DFT results

amorphous InGaZnO₄ generated with a cooling rate of 270 K/ps, In atom (bonded to 5 O; to 6 O without the defect; 2.22 Å from the defect) at an O vacancy (charge +2; the missing O was bonded to 1 In, 1 Ga and 2 Zn; nearest metals In at 2.2 Å, Ga at 2.4 Å, Zn at 2.4 Å, Zn at 2.5 Å and In at 3.6 Å); r2SCAN (remark: such values missed their lab check, which had only other elements; a learned potential made the glass; the sign means little, as η is near 1); quadrupole coupling constant C_Q of ¹¹⁵In: -197 MHz; quadrupolar asymmetry: 0.96
amorphous In₂O₃, In atom (bonded to 6 O; to 4 O without the defect; 2.75 Å from the defect) at interstitial H (charge -1; as a hydroxyl; nearest metals In at 2.6 Å, In at 2.6 Å, In at 2.8 Å, In at 2.9 Å and In at 3.0 Å); LAK on r²SCAN geometries (remark: such values missed their lab check, which had only other elements; a learned potential made the glass; it may ionize in a larger cell; metals trap two of the electrons, and in HSE06 such forms are almost never as stable as charge +1; includes a lasting rearrangement of the glass); quadrupole coupling constant C_Q of ¹¹⁵In: -193 MHz
amorphous In-Ga-Zn-O (In:Ga:Zn = 10:1:1), In atom (bonded to 5 O; 3.20 Å from the defect) at an O vacancy holding one H (charge +1; as H on metal; the missing O was bonded to 2 In and 1 Ga; nearest metals Ga at 2.0 Å, In at 2.4 Å, In at 2.7 Å, In at 3.1 Å and In at 3.3 Å); r2SCAN (remark: such values missed their lab check, which had only other elements; a learned potential made the glass); quadrupole coupling constant C_Q of ¹¹⁵In: -284 MHz; quadrupolar asymmetry: 0.86
amorphous In-Ga-Zn-O (In:Ga:Zn = 4:2:3), In atom (bonded to 5 O; 3.97 Å from the defect) at interstitial H (charge -1; as a hydroxyl; nearest metals Zn at 2.6 Å, In at 2.6 Å, In at 2.7 Å, Ga at 2.8 Å and Ga at 3.1 Å); HSE06 on r²SCAN geometries (remark: such values missed their lab check, which had only other elements; a learned potential made the glass; it may ionize in a larger cell; metals trap two of the electrons, and in HSE06 such forms are almost never as stable as charge +1); quadrupole coupling constant C_Q of ¹¹⁵In: 327 MHz
amorphous In-Ga-Zn oxide (In:Ga:Zn = 5:1:6), In atom (bonded to 6 O; to 5 O without the defect; 2.94 Å from the defect) at an O vacancy holding one H (charge +1; as H on metal; the missing O was bonded to 3 In; nearest metals In at 2.1 Å, In at 2.3 Å, In at 2.6 Å, In at 2.9 Å and In at 3.3 Å); r2SCAN (remark: such values missed their lab check, which had only other elements; a learned potential made the glass); quadrupole coupling constant C_Q of ¹¹⁵In: -197 MHz; quadrupolar asymmetry: 0.35
amorphous In-Ga-Zn-O (In:Ga:Zn = 3:1:2), In atom (bonded to 5 O; 3.96 Å from the defect) at interstitial H (charge -1; as a hydroxyl; nearest metals In at 2.7 Å, In at 2.8 Å, In at 2.8 Å, Ga at 2.9 Å and Zn at 3.3 Å); HSE06 on r²SCAN geometries (remark: such values missed their lab check, which had only other elements; a learned potential made the glass; it may ionize in a larger cell; metals trap two of the electrons, and in HSE06 such forms are almost never as stable as charge +1); quadrupole coupling constant C_Q of ¹¹⁵In: 279 MHz
amorphous In-Zn oxide (In:Zn = 1:1), In atom (bonded to 6 O; 2.64 Å from the defect) at an O vacancy (charge 0; the missing O was bonded to 4 In; nearest metals In at 1.7 Å, In at 2.2 Å, In at 2.3 Å, In at 2.6 Å and Zn at 3.1 Å); r2SCAN (remark: such values missed their lab check, which had only other elements; a learned potential made the glass; includes a lasting rearrangement of the glass); quadrupole coupling constant C_Q of ¹¹⁵In: -255 MHz; quadrupolar asymmetry: 0.81
amorphous In-Ga-Zn-O (In:Ga:Zn = 5:1:3), In atom (bonded to 6 O; 3.91 Å from the defect) at an O vacancy holding two H (charge 0; as two H on metals; the missing O was bonded to 2 In and 1 Zn; nearest metals In at 2.1 Å, In at 2.1 Å, Zn at 2.2 Å, In at 3.2 Å and Zn at 3.2 Å); HSE06 on r²SCAN geometries (remark: such values missed their lab check, which had only other elements; a learned potential made the glass); quadrupole coupling constant C_Q of ¹¹⁵In: -240 MHz
amorphous In-Ga-Zn-O (In:Ga:Zn = 1:3:2), In atom (bonded to 5 O at 2.03 to 2.25 Å), undefected host, quenched structure no. 5; LAK on r²SCAN geometries (remark: such values missed their lab check, which had only other elements; a learned potential made the glass); quadrupole coupling constant C_Q of ¹¹⁵In: -180 MHz
amorphous In-Ga-Zn-O (In:Ga:Zn = 1:2:1), In atom (bonded to 6 O; 3.49 Å from the defect) at an O vacancy (charge +2; the missing O was bonded to 1 Ga and 3 Zn; nearest metals Zn at 2.2 Å, Zn at 2.4 Å, Ga at 2.7 Å, Zn at 2.9 Å and In at 3.5 Å); LAK on r²SCAN geometries (remark: such values missed their lab check, which had only other elements; a learned potential made the glass); quadrupole coupling constant C_Q of ¹¹⁵In: -96 MHz
amorphous In-Ga-Zn-O (In:Ga:Zn = 2:1:1), In atom (bonded to 5 O at 2.06 to 2.23 Å), undefected host, quenched structure no. 7; r²SCAN with semicore states (remark: such values missed their lab check, which had only other elements; a learned potential made the glass); quadrupole coupling constant C_Q of ¹¹⁵In: 168 MHz
amorphous In-Ga-Zn-O (In:Ga:Zn = 2:2:1), In atom (bonded to 5 O at 2.09 to 2.27 Å), undefected host, quenched structure no. 6; LAK on r²SCAN geometries (remark: such values missed their lab check, which had only other elements; a learned potential made the glass); quadrupole coupling constant C_Q of ¹¹⁵In: 167 MHz
non-crystalline In-Zn oxide of metal composition In:Zn = 1:5, In atom (bonded to 5 O; 2.33 Å from the defect) at an O vacancy (charge 0; the missing O was bonded to 3 In; nearest metals In at 1.8 Å, In at 1.9 Å, In at 2.3 Å, Zn at 3.1 Å and Zn at 3.2 Å); LAK on r²SCAN geometries (remark: such values missed their lab check, which had only other elements; a learned potential made the glass; the sign means little, as η is near 1); quadrupole coupling constant C_Q of ¹¹⁵In: -282 MHz
amorphous In-Ga oxide (In:Ga = 1:1), In atom (bonded to 5 O; to 6 O without the defect; 3.77 Å from the defect) at an O vacancy (charge +2; the missing O was bonded to 1 In and 2 Ga; nearest metals In at 2.1 Å, Ga at 2.2 Å, Ga at 2.3 Å, Ga at 2.7 Å and Ga at 3.2 Å); HSE06 on r²SCAN geometries (remark: such values missed their lab check, which had only other elements; a learned potential made the glass; includes a lasting rearrangement of the glass); quadrupole coupling constant C_Q of ¹¹⁵In: -179 MHz
non-crystalline In-Ga oxide of metal composition In:Ga = 2:1, In atom (bonded to 5 O; 3.20 Å from the defect) at interstitial H (charge +1; as a hydroxyl; nearest metals Ga at 2.4 Å, In at 2.7 Å, Ga at 2.8 Å, Ga at 3.0 Å and In at 3.2 Å); LAK on r²SCAN geometries (remark: such values missed their lab check, which had only other elements; a learned potential made the glass); quadrupole coupling constant C_Q of ¹¹⁵In: -215 MHz
amorphous In-Ga-Zn-O (In:Ga:Zn = 1:1:2), In atom (bonded to 6 O; 2.53 Å from the defect) at an O vacancy (charge +2; the missing O was bonded to 2 In and 2 Zn; nearest metals In at 2.0 Å, Zn at 2.4 Å, In at 2.5 Å, Zn at 3.2 Å and Zn at 3.3 Å); r2SCAN (remark: such values missed their lab check, which had only other elements; a learned potential made the glass; includes a lasting rearrangement of the glass); quadrupole coupling constant C_Q of ¹¹⁵In: 238 MHz; quadrupolar asymmetry: 0.51
amorphous In-Ga-Zn oxide (In:Ga:Zn = 4:1:1), In atom (neighbours O at 2.12, 2.15, 2.15 and 2.26 Å; H at 1.79 Å; nearest metal Ga at 3.08 Å; 1.79 Å from the defect) at an O vacancy holding one H (charge +1; as H on metal; the missing O was bonded to 4 In; nearest metals In at 2.0 Å, In at 2.3 Å, In at 2.6 Å, In at 2.6 Å and In at 3.5 Å); LAK on r²SCAN geometries (remark: such values missed their lab check, which had only other elements; a learned potential made the glass); quadrupole coupling constant C_Q of ¹¹⁵In: 385 MHz; quadrupolar asymmetry: 0.68
non-crystalline In-Ga oxide of metal composition In:Ga = 1:2, In atom (bonded to 5 O at 2.01 to 2.26 Å), undefected host, quenched structure no. 2; r2SCAN (remark: such values missed their lab check, which had only other elements; a learned potential made the glass); quadrupole coupling constant C_Q of ¹¹⁵In: -410 MHz; quadrupolar asymmetry: 0.43
amorphous In-Zn oxide (In:Zn = 5:1), In atom (bonded to 6 O; 3.20 Å from the defect) at an O vacancy holding two H (charge +2; as one H on metal and a hydroxyl; the missing O was bonded to 4 In and 1 Zn; nearest metals Zn at 2.0 Å, In at 2.3 Å, In at 2.6 Å, In at 2.7 Å and In at 2.8 Å); r2SCAN (remark: such values missed their lab check, which had only other elements; a learned potential made the glass); quadrupole coupling constant C_Q of ¹¹⁵In: -166 MHz; quadrupolar asymmetry: 0.26
amorphous In-Ga-Zn-O (In:Ga:Zn = 3:1:1), In atom (with a share of the trapped electrons; neighbours O at 2.14, 2.21 and 2.26 Å; nearest metal Ga at 3.13 Å; 1.3 Å from the defect) at an O vacancy (charge 0; the missing O was bonded to 2 In and 1 Zn; nearest metals In at 1.3 Å, In at 2.2 Å, Zn at 2.8 Å, Ga at 3.2 Å and In at 3.5 Å); HSE06 on r²SCAN geometries (remark: such values missed their lab check, which had only other elements; a learned potential made the glass; includes a lasting rearrangement of the glass; the sign means little, as η is near 1); quadrupole coupling constant C_Q of ¹¹⁵In: -313 MHz; quadrupolar asymmetry: 0.87
amorphous In-Zn oxide (In:Zn = 2:1), In atom (bonded to 5 O; to 4 O without the defect; 2.59 Å from the defect) at interstitial H (charge +1; as a hydroxyl; nearest metals In at 2.6 Å, Zn at 2.6 Å, In at 2.7 Å, In at 3.1 Å and In at 3.2 Å); HSE06 on r²SCAN geometries (remark: such values missed their lab check, which had only other elements; a learned potential made the glass; includes a lasting rearrangement of the glass); quadrupole coupling constant C_Q of ¹¹⁵In: -121 MHz